| crystal | case | method | remark | result |
|---|---|---|---|---|
| clean Ge(001)-(2×1) apart from the reaction site | reaction SiCl3* → SiCl2* + Cl* (decomposition of an adsorbed fragment; the group's Cl moves to a surface Ge atom that is bonded to its site, and its Si atom bonds to a surface Ge atom that is bonded to its site) at neighbouring atoms of two dimers in one row (Ge-SiCl3 and Ge-Cl), 2.56 nm² cell | transition-state theory on r2SCAN+rVV10 | this method missed its lab check on barriers; a state with two lone dangling bonds may have a lower, spin-polarized form | log10 of the rate constant in s⁻¹ at 300 °C 3.8; log10 of the rate constant in s⁻¹ at 400 °C 5.1; log10 of the rate constant in s⁻¹ at 500 °C 6.1 |
| hydroxylated hexagonal La2O3(0001), with 10.0 OH per nm² | reaction O-H* + O-AlEt2* → (O)2AlEt* + C2H6 (later ligand exchange; following O-H* + AlEt3 → O-AlEt2* + C2H6; the grafted Al is bonded to one O and one OH of the surface), 1.20 nm² cell | transition-state theory on r2SCAN+rVV10 | this method missed its lab check on barriers; may be largely strain; other bonds change too | log10 of the rate constant in s⁻¹ at 100 °C -0.6; log10 of the rate constant in s⁻¹ at 200 °C 2.3; log10 of the rate constant in s⁻¹ at 300 °C 4.1; log10 of the rate constant in s⁻¹ at 400 °C 5.4 |
| α-quartz SiO2(0001) with 9.7 geminal silanols per nm² | etch step (*O)2SiCl2 + HCl(g) + H2O(g) → (*O)SiCl3 + *OH + H2O(g) (HCl breaking the Si-O back bond, with H2O as the proton's relay), 1.44 nm² cell | transition-state theory on rev-vdW-DF2//r2SCAN+rVV10 | r2SCAN+rVV10 missed its lab check on barriers; a lower path may exist; a proton is already shared or passed in the adsorbed state | log10 of the rate constant in s⁻¹ for passage from the adsorbed state through the TS at 25 °C -24.8; log10 of the rate constant in s⁻¹ for passage from the adsorbed state through the TS at 250 °C -9.4; log10 of the rate constant in s⁻¹ for passage from the adsorbed state through the TS at 600 °C -1.1 |
| (0001) surface of β-Si3N4 terminated by NH2 (6.0 nm⁻²) and NH (6.0 nm⁻²) | etch step (*N)2(*NH)GeF + HCl(g) → (*N)2GeClF···*NH2 (HCl adding across the Ge-N back bond (to *NH); Ge in place of the reacting Si atom), 1.50 nm² cell | transition-state theory on HSE06-D3(BJ)//r2SCAN+rVV10 with a CCSD(T) cluster correction | r2SCAN+rVV10 missed its lab check on barriers; a higher saddle may lie on the way; a proton is already shared or passed in the adsorbed state | log10 of the rate constant in s⁻¹ for passage from the adsorbed state through the TS at 25 °C -8.1; log10 of the rate constant in s⁻¹ for passage from the adsorbed state through the TS at 250 °C 1.0; log10 of the rate constant in s⁻¹ for passage from the adsorbed state through the TS at 600 °C 5.9 |
| Si(100)-(2×1), with one Br on each dimer atom | etch step (*Si)2(*SiBr)SiBr + Cl(g) → (*Si)2SiBrCl + *SiBr• (Cl• breaking the Si-Si dimer bond), 1.18 nm² cell | transition-state theory on rev-vdW-DF2//r2SCAN+rVV10 | r2SCAN+rVV10 missed its lab check on barriers; a barrierless path may exist; semilocal DFT tends to lower or remove radicals' barriers | lg(k/s⁻¹) at 25 °C, reactant already adsorbed 7.5; lg(k/s⁻¹) at 250 °C, reactant already adsorbed 9.6; lg(k/s⁻¹) at 600 °C, reactant already adsorbed 10.7 |
| fluorinated bixbyite In2O3(111), with 3.4 F per nm² | ligand transfer F* + SiHCl(CH3)2 → Cl* + SiHF(CH3)2, which hands Cl to a top In atom (originally bonded to 3 O and 3 F), 1.78 nm² cell | transition-state theory on HSE06-D3(BJ)//r2SCAN+rVV10 | r2SCAN+rVV10 missed its lab check on barriers; the reagent may bind far more strongly at the surface's O | lg(k/s⁻¹) at 150 °C, reactant already adsorbed 2.9; lg(k/s⁻¹) at 250 °C, reactant already adsorbed 4.6; lg(k/s⁻¹) at 350 °C, reactant already adsorbed 5.8 |
| OH-terminated β-Ga2O3(010) with 5.8 terminal OH/nm² plus 5.8 bridging OH/nm² | reaction O-H* + Sn(OMe)4 → O-Sn(OMe)3* + MeOH (first ligand exchange), 1.37 nm² cell | transition-state theory on RPBE//r2SCAN+rVV10 | r2SCAN+rVV10 missed its lab check on barriers; a higher saddle may lie on the way; other bonds change too; the products lie above the transition state | common logarithm of the rate constant in s⁻¹ for the adsorbed reactant to cross the barrier at 100 °C 9.6; common logarithm of the rate constant in s⁻¹ for the adsorbed reactant to cross the barrier at 200 °C 10.4; common logarithm of the rate constant in s⁻¹ for the adsorbed reactant to cross the barrier at 300 °C 10.9; common logarithm of the rate constant in s⁻¹ for the adsorbed reactant to cross the barrier at 400 °C 11.3 |
| clean Si(001)-2×1 at an in-plane strain of −3.0% | reaction Ga (second layer) + Si (top layer) → Ga (top layer) + Si (second layer) (direct exchange between the top two layers; the two bonded atoms swap places directly, with no adatom or vacancy to help), 2.22 nm² cell | transition-state theory on HSE06-D3(BJ)//r2SCAN+rVV10 | not checked against measurements; its electronic state is in doubt; the reference surface relaxed to a lower form | log10 of the rate constant in s⁻¹ at 400 °C 5.7; log10 of the rate constant in s⁻¹ at 600 °C 7.5; log10 of the rate constant in s⁻¹ at 800 °C 8.6; log10 of the rate constant in s⁻¹ at 1000 °C 9.3 |
| bare GaN(10-10) surface | reaction NH3 → NH2* + H* (dissociative adsorption), 0.99 nm² cell | transition-state theory on RPBE//r2SCAN+rVV10 | r2SCAN+rVV10 missed its lab check on barriers | common logarithm of the rate constant in s⁻¹ for the adsorbed reactant to cross the barrier at 100 °C 11.6; common logarithm of the rate constant in s⁻¹ for the adsorbed reactant to cross the barrier at 200 °C 11.9; common logarithm of the rate constant in s⁻¹ for the adsorbed reactant to cross the barrier at 300 °C 12.0; common logarithm of the rate constant in s⁻¹ for the adsorbed reactant to cross the barrier at 400 °C 12.1 |
| otherwise clean GaAs(001)-β2(2×4) | reaction SiH3* → SiH2* + H* (decomposition of an adsorbed fragment; the group's H moves to a surface As atom that is three or more bonds from its site, and its Si atom bonds to a surface Ga atom that is two bonds from its site) at a threefold atom at the trench's edge and the dimer atom that it bears (Ga-SiH3 and As-H), 2.55 nm² cell | transition-state theory on RPBE//r2SCAN+rVV10 | r2SCAN+rVV10 missed its lab check on barriers | log10 of the rate constant in s⁻¹ at 400 °C 0.0; log10 of the rate constant in s⁻¹ at 550 °C 2.2; log10 of the rate constant in s⁻¹ at 700 °C 3.8 |
| otherwise unpassivated InN(10-10) surface | reaction OH* + H* → O* + H2(g) (elimination from an adsorbed fragment; the group's H leaves with the other site's H) at two bonded surface atoms (In-OH and N-H), 1.61 nm² cell | transition-state theory on r2SCAN+rVV10 | not checked against measurements; a spin crossing wasn't calculated; the surface rearranged as it relaxed | lg(k/s⁻¹), path start → TS, at 400 °C -21.6; lg(k/s⁻¹), path start → TS, at 550 °C -15.2; lg(k/s⁻¹), path start → TS, at 700 °C -10.7 |
| clean Si(001)-2×1 at an in-plane strain of +3.0% | reaction Bi (second layer) + Si (top layer) → Bi (top layer) + Si (second layer) (direct exchange between the top two layers; the two bonded atoms swap places directly, with no adatom or vacancy to help), 2.51 nm² cell | transition-state theory on HSE06-D3(BJ)//r2SCAN+rVV10 | not checked against measurements; a bare dimer is flat rather than buckled in some state; its electronic state is in doubt; on this stretched face a flat dimer may be lower | log10 k (s⁻¹) for barrier crossing starting from an intermediate, 400 °C 7.3; log10 k (s⁻¹) for barrier crossing starting from an intermediate, 600 °C 8.6; log10 k (s⁻¹) for barrier crossing starting from an intermediate, 800 °C 9.5; log10 k (s⁻¹) for barrier crossing starting from an intermediate, 1000 °C 10.0 |
| hydroxylated anatase-phase TiO2 (001), terminal OH site density 4.7 per nm² | reaction O-Ti(OtBu)3* + H2O → O-Ti(OH)(OtBu)2* + tBuOH (co-reactant's ligand exchange; following O-H* + Ti(OtBu)4 → O-Ti(OtBu)3* + tBuOH; the grafted Ti is bonded to one O and one OH of the surface), 1.28 nm² cell | transition-state theory on ωB97M-V//r2SCAN+rVV10 | r2SCAN+rVV10 missed its lab check on barriers; the products lie above the transition state | common logarithm of the rate constant in s⁻¹ for the adsorbed reactant to cross the barrier at 300 °C 9.3; common logarithm of the rate constant in s⁻¹ for the adsorbed reactant to cross the barrier at 400 °C 9.8 |
| RuAl(110), terrace coverage 1.0 Br/nm² | etch step *Ru + *Br → RuBr(g) (the Ru is an adatom, and takes Br from the terrace), 1.00 nm² cell | transition-state theory on RPBE//r2SCAN+rVV10 | not checked against measurements; its electronic state is in doubt; r2SCAN+rVV10's magnetism here may be an artefact; the products lie above the transition state | log10 of the rate constant for crossing the barrier (in s⁻¹) at 25 °C 9.3; log10 of the rate constant for crossing the barrier (in s⁻¹) at 250 °C 10.7; log10 of the rate constant for crossing the barrier (in s⁻¹) at 600 °C 11.4 |
| bare MgO(100) surface | reaction WF6 → WF5* + F* (dissociative adsorption), 1.41 nm² cell | transition-state theory on r2SCAN+rVV10 | this method missed its lab check on barriers | common logarithm of the rate constant in s⁻¹ for the adsorbed reactant to cross the barrier at 100 °C -5.1; common logarithm of the rate constant in s⁻¹ for the adsorbed reactant to cross the barrier at 200 °C -1.2; common logarithm of the rate constant in s⁻¹ for the adsorbed reactant to cross the barrier at 300 °C 1.4; common logarithm of the rate constant in s⁻¹ for the adsorbed reactant to cross the barrier at 400 °C 3.2 |
| TiN(111) capped by a complete NH layer occupying the next N layer's sites | reaction N-H* + ZnEt2 → N-ZnEt* + C2H6 (first ligand exchange), 0.93 nm² cell | transition-state theory on r2SCAN+rVV10 | this method missed its lab check on barriers | common logarithm of the rate constant in s⁻¹ for the adsorbed reactant to cross the barrier at 100 °C 5.3; common logarithm of the rate constant in s⁻¹ for the adsorbed reactant to cross the barrier at 200 °C 6.7; common logarithm of the rate constant in s⁻¹ for the adsorbed reactant to cross the barrier at 300 °C 7.6; common logarithm of the rate constant in s⁻¹ for the adsorbed reactant to cross the barrier at 400 °C 8.3 |
| GaN(10-10), clean except for one Sc in the nearest like top site not bonded to the site | reaction CH3* + H* → CH4(g) (recombinative desorption) at two bonded surface atoms (Ga-CH3 and N-H), 1.32 nm² cell | transition-state theory on HSE06-D3(BJ)//r2SCAN+rVV10 | r2SCAN+rVV10 missed its lab check on barriers | log10 of the rate constant in s⁻¹ at 700 °C 0.9; log10 of the rate constant in s⁻¹ at 900 °C 3.0; log10 of the rate constant in s⁻¹ at 1100 °C 4.5 |
| hydroxylated monoclinic ZrO2 (-111) with a bridging OH density of 4.5 nm⁻² | reaction O-Zr(OMe)3* + H2O → O-Zr(OH)(OMe)2* + MeOH (co-reactant's ligand exchange; following O-H* + Zr(OMe)4 → O-Zr(OMe)3* + MeOH; the grafted Zr is bonded to two O of the surface), 1.33 nm² cell | transition-state theory on rev-vdW-DF2//r2SCAN+rVV10 | r2SCAN+rVV10 missed its lab check on barriers; a higher saddle may lie on the way; the barrier may be largely the molecule's release from another site; the products lie above the transition state | lg(k/s⁻¹) for passage over the barrier from the adsorbed state at 400 °C 6.9 |
| amorphous HfOF2 | ligand transfer F* + Si(CH3)4 → CH3* + SiF(CH3)3, which hands CH3 to a top Hf atom (originally bonded to 6 F), 1.39 nm² cell | transition-state theory on HSE06-D3(BJ)//r2SCAN+rVV10 | r2SCAN+rVV10 missed its lab check on barriers; a higher saddle may lie on the way; one site of one small amorphous model; the barrier may be largely the molecule's release from another site | lg(k/s⁻¹) at 150 °C, reactant already adsorbed -13.3; lg(k/s⁻¹) at 250 °C, reactant already adsorbed -8.5; lg(k/s⁻¹) at 350 °C, reactant already adsorbed -5.2 |
| LaF3 (0001) surface | ligand transfer F* + AlCl2(CH3) → Cl* + AlFCl(CH3), which hands Cl to a top La atom (originally bonded to 9 F), 1.33 nm² cell | transition-state theory on rev-vdW-DF2//r2SCAN+rVV10 | r2SCAN+rVV10 missed its lab check on barriers; a higher saddle may lie on the way; a lower path may exist; other bonds change too; the products lie above the transition state | lg(k/s⁻¹) at 150 °C, reactant already adsorbed 1.8; lg(k/s⁻¹) at 250 °C, reactant already adsorbed 3.8; lg(k/s⁻¹) at 350 °C, reactant already adsorbed 5.1 |
| bare Ta(110) | reaction AlMe2(OiPr) → AlMe(OiPr)* + Me* (dissociative adsorption), 1.23 nm² cell | transition-state theory on RPBE//r2SCAN+rVV10 | r2SCAN+rVV10 missed its lab check on barriers; a barrierless path may exist; a lower path may exist; the saddle may be that of another motion | common logarithm of the rate constant in s⁻¹ for the adsorbed reactant to cross the barrier at 100 °C 11.4; common logarithm of the rate constant in s⁻¹ for the adsorbed reactant to cross the barrier at 200 °C 11.7 |
| zinc-blende ZnS(110), one H2S per top Zn site, one third split into SH and H | reaction S-H* + Si2Cl6 → S-Si(SiCl3)Cl2* + HCl (first ligand exchange; SiCl3 = trichlorosilyl), 1.22 nm² cell | transition-state theory on rev-vdW-DF2//r2SCAN+rVV10 | r2SCAN+rVV10 missed its lab check on barriers; the reference surface relaxed to a lower form | common logarithm of the rate constant in s⁻¹ for the adsorbed reactant to cross the barrier at 300 °C 6.3; common logarithm of the rate constant in s⁻¹ for the adsorbed reactant to cross the barrier at 400 °C 7.0 |
| monoclinic HfO2(-111), bare | reaction NH3 → NH2* + H* (dissociative adsorption), 1.31 nm² cell | transition-state theory on RPBE//r2SCAN+rVV10 | r2SCAN+rVV10 missed its lab check on barriers | lg(k/s⁻¹) for passage over the barrier from the adsorbed state at 100 °C 3.9; lg(k/s⁻¹) for passage over the barrier from the adsorbed state at 200 °C 5.6; lg(k/s⁻¹) for passage over the barrier from the adsorbed state at 300 °C 6.8; lg(k/s⁻¹) for passage over the barrier from the adsorbed state at 400 °C 7.6 |
| hydroxylated wurtzite ZnO(0001), with 5.6 bridging OH per nm² | reaction O-In(acac)2* + H2O → O-In(OH)(acac)* + Hacac (co-reactant's ligand exchange; following O-H* + In(acac)3 → O-In(acac)2* + Hacac; the grafted In is bonded to one O and one OH of the surface), 1.08 nm² cell | transition-state theory on r2SCAN+rVV10 | this method missed its lab check on barriers; a lower path may exist; the polar slab has an unscreened field; the products lie above the transition state | log10 k (s⁻¹) for barrier crossing starting from an intermediate, 400 °C 5.9 |